Calculated properties

formula; case; method; remark; result
TiO2:Hf (rutile, 1 Hf_Ti in 8 f.u.); (110) film clamped to the lattice of IrO2, space group Imm2; DD-PBE0 on r²SCAN+rVV10 geometries; "not checked against measurements; functionals give different space groups; for one orientation of the dopants"; theoretical band gap 3.34 eV
wurtzite GaN with Sr on 8.33% of the cation sites and Sn on 8.33% of the cation sites; stress-free, one quasi-random Ga40Sr4Sn4N48 cell, uniform polarization reversal through the layered hexagonal structure; HSE06 on r²SCAN+rVV10 geometries; -; theoretical band gap (at the transition state) 1.91 eV
P21/c Hf0.5Zr0.5O2 with 12.5% of the cations replaced by Ga, charge-balanced by O vacancies at 3.12% site concentration; film constrained in plane to the (111) net of the polar phase, biaxially strained by 0%, own lowest-energy orientation, alloy modeled by one Hf14Zr14Ga4O62 SQS; LDA; "not checked against measurements; the monoclinic phase is strongly distorted"; theoretical band gap (counting any defect levels) 3.67 eV
AlN, layered hexagonal, buckling suppressed by constraint, Sc dopant on 16.7% of cation sites; +2% biaxial strain relative to the wurtzite phase's (0001) plane, one Al40Sc8N48 SQS cell; HSE06 on r²SCAN+rVV10 geometries; this method missed its lab check; theoretical band gap (counting any defect levels) 3.24 eV
5-layer stack of BN in Ab Bc Ca Ab Bc stacking; stacking written from the bottom layer up, anion sites capitalized; r²SCAN+rVV10; not checked against measurements; theoretical band gap 4.54 eV
180° wall between polar domains on the (31-40) plane of wurtzite InN; stepped IDB* (a kink each 3½ cells), propagating through movement of those kinks, under +4% c-plane biaxial strain; HSE06 on r²SCAN+rVV10 geometries; "not checked against measurements; small changes of the gap are unreliable"; "theoretical band gap (of a single domain, on the supercell's k-mesh) 0.49 eV; theoretical band gap (with the walls, on the supercell's k-mesh) 0.50 eV; valence band edge relative to a single domain's 0.00 eV; conduction band edge relative to a single domain's 0.01 eV"
yttrium and scandium co-doped monoclinic Hf0.5Zr0.5O2 (P21/c) on 3.12% and 3.12% of cation sites respectively, with 1.56% of O sites vacant for charge compensation; 0 GPa, Hf15Zr15YScO63 quasirandom supercell, single configuration; HSE06 on r²SCAN+rVV10 geometries; not checked against measurements; theoretical band gap (counting any defect levels) 5.16 eV
wz-GaN:Li,Zr with 4.17% Li and 8.33% Zr as percentages of all cation sites; zero pressure, single Ga42Zr4Li2N48 SQS realization, lowest switching path found with all atoms free to move independently, 48 f.u.; HSE06 on r²SCAN+rVV10 geometries; -; theoretical band gap (at the transition state) 2.77 eV
Si-doped non-polar orthorhombic HfO2 (Pbcn), Si on 6.25% of cation sites, 1.56% of O sites vacant and uncompensated; 0 GPa, Hf30Si2O63 quasirandom supercell, single configuration; r²SCAN+rVV10; not checked against measurements; theoretical band gap (counting any defect levels) 2.07 eV
Ruddlesden-Popper Sr4Ti3O10; (001) film at -1% biaxial strain, space group Cmce; DD-PBE0 on r²SCAN+rVV10 geometries; not checked against measurements; theoretical band gap 3.55 eV
TiO2 in the rutile structure; P42/mnm film in (100) orientation, strained 0% along both in-plane directions; HSE06 on r²SCAN+rVV10 geometries; not checked against measurements; theoretical band gap 3.40 eV
Si-doped polar orthorhombic ZrO2 (Pca2₁) with Si on 6.25% of cation sites; film constrained in plane to the (001) net of the polar phase, biaxially strained by +3%, own lowest-energy orientation, alloy modeled by one Zr30Si2O64 SQS; PBEsol; "not checked against measurements; the best-oriented polar phase is strongly distorted"; theoretical band gap (counting any defect levels) 3.84 eV